DFT results

| formula | space group | case | theory | remark | result |
|---|---|---|---|---|---|
| 2H-niobium diselenide | P6_3/mmc | substitutional P impurity at the Se site, 1 in 16 | r²SCAN+D3(BJ) | - | length of lattice vector a 3.492 Å; unit-cell parameter c 12.46 Å; average distance from the dopant site to its 3 nearest neighbors 2.445 Å; relative change in volume per atom 1.014 % |
| Co2Si2Zr | I4/mmm | substitutional Bi impurity at the Zr site, 1 in 5 | optB88-vdW | doubtful: it includes the strain energy of another functional's geometry | substitution energy E_sub 4.4 eV |
| Cs4CrTe4 | I-42m | (110) surface, 10.6 Å film | MACE-MPA-0 (machine-learned potential) | - | E_surf 0.2 J/m² |
| Rb6SeTe5 | P31m | - | PBE0 | doubtful: it includes the strain energy of another functional's geometry | formation energy referenced to the P-62m phases of RbSe and RbTe 2.428 meV atom⁻¹ |